## RbTl2InCl4 (P2/m)
r²SCAN+rVV10 results
electron mass (along [101]): 0.30 m_e
electron mass (along b): 0.32 m_e
electron mass (along [10−1]): 1.1 m_e

## CeBr3 (P63/m)
r²SCAN+U results
electron mass (along c): 27 m_e

## CsZnAlAs2 (Cmme)
r²SCAN+rVV10 results
electron mass (along c): 0.24 m_e
electron mass (along a): 0.25 m_e
electron mass (along b): 2.0 m_e

## Cd3Zn2TeSe4 (Imm2)
r²SCAN+rVV10 results
electron mass (along a): 0.11 m_e
electron mass (along b): 0.11 m_e
electron mass (along c): 0.11 m_e

## C13H22O3 (P21)
r²SCAN+rVV10 results
electron mass (along b): 17 m_e

## K4PtO4 (C2/m)
DFT (r2SCAN) results
electron mass (at 25° from the normal to the ab plane): 17 m_e

## CdReO4Cl (C2/m)
DFT (r2SCAN) results
electron mass (along b): 2.2 m_e
electron mass (at 3° from [101]): 6.0 m_e
electron mass (at 7° from [10−1]): 24 m_e

## AgCdScBr6 (P-31c)
r²SCAN+rVV10 results
electron mass (in the ab plane): 1.7 m_e
electron mass (along c): 5.2 m_e

## Na3BiCl6 (R-3)
r²SCAN+rVV10 results
electron mass (in the ab plane): 3.3 m_e
electron mass (along c): 1.1 m_e

## Gd3NbO7 (Pnma)
DFT (r2SCAN) results
electron mass (along a): 0.91 m_e
electron mass (along b): 7.0 m_e
electron mass (along c): 30 m_e

## KFe(SO5)(SO4) (P21/m)
r²SCAN+U results
electron mass (along c): 6.8 m_e

## K2AgU2Se6 (C2/m)
r²SCAN+rVV10 results
electron mass (along b): 1.3 m_e
electron mass (along a): 3.1 m_e

## YCmS3 (Cmcm)
DFT (r2SCAN) results
electron mass (along a): 0.43 m_e
electron mass (along b): 0.78 m_e
electron mass (along c): 0.79 m_e

## PmNpO4 (P4/mbm)
DFT (r2SCAN) results
electron mass (in the ab plane): 3.2 m_e
electron mass (along c): 8.1 m_e

## SrAg2GeSe4 (Pmn21)
r²SCAN+rVV10 results
electron mass (along c): 0.16 m_e
electron mass (along a): 0.17 m_e
electron mass (along b): 0.20 m_e

## K3CaV2O8 (C2/m)
DFT (r2SCAN) results
electron mass (at 16° from [101]): 17 m_e
electron mass (along b): 27 m_e

## CsNaCd3O4 (Cm)
DFT (r2SCAN) results
electron mass (at 19° from c): 0.33 m_e
electron mass (across that direction): 0.25 m_e

## Li2SrP2O7 (R32)
DFT (r2SCAN) results
electron mass (in the ab plane): 0.61 m_e
electron mass (along c): 0.62 m_e

## AcOF (R-3m)
DFT (r2SCAN) results
electron mass (in the ab plane): 0.38 m_e
electron mass (along c): 0.44 m_e

## Li2BaGeSe2S2 (C2)
DFT (r2SCAN) results
electron mass (at 3° from the normal to the bc plane): 0.38 m_e
electron mass (at 3° from c): 0.48 m_e
electron mass (along b): 0.49 m_e

## K2MnP2S7 (P-1)
r²SCAN+rVV10 results
electron mass (at 5° from a): 0.90 m_e
electron mass (at 16° from the normal to the ac plane): 4.7 m_e

## HgAl2Br8 (C2/m)
r²SCAN+rVV10 results
electron mass (at 11° from a): 0.67 m_e
electron mass (along b): 1.1 m_e
electron mass (at 11° from the normal to the ab plane): 2.0 m_e

## K2TlRhCl8 (P2/m)
r²SCAN+rVV10 results
electron mass (at 10° from [101]): 1.5 m_e
electron mass (along b): 3.0 m_e
electron mass (along [10−1]): 5.3 m_e

## Pu2O2S (P-3m1)
DFT (r2SCAN) results
electron mass (in the ab plane): 7.7 m_e
electron mass (along c): 1.9 m_e